Compound & Symmetry & Method & Remark & Result \\
\hline
475 °C-grown Ge_(1−x)Si_x:Ga (x = 50%, Ga concentration 10^19.5 cm⁻³) & - & VASP (PBEsol) & in holes, at the solubility limit & log₁₀(doping limit/cm⁻³) 20.08 \\
KBaAg5Al5 & Amm2 & r2SCAN & - & ΔH$_{f}$ -0.20 eV atom⁻¹ \\
fourfold vacancy beside Sr in HfO2 at Δμ(O) = −3 eV & - & HSE06 & - & trap depth of the first electron 1.85 eV; relaxation energy of the first added electron 1.20 eV; U (correlation energy) 0.584 eV \\
Th$_{2}$Ru$_{2}$In & P4/mbm & PBE & - & density 11.44 g/cm^3; energy relative to competing phases 9 meV/atom; cohesive energy per atom 6.12 eV atom⁻¹; DOS(E$_{F}$) 0.89 per eV per atom \\